Computed values

We ran RPBE on r2SCAN geometries on substitutional rhodium on an copper site in a-Cu50Ta50 (average over sites) (remark: not checked against measurements; a learned potential made the glass; only 2 sites gave a value; sites were chosen for an easy hop of the host's atom) and found that its binding energy to a neighboring Cu vacancy (positive = attractive) is 0.03 eV and its barrier to jump into a neighbouring Cu vacancy is 0.67 eV.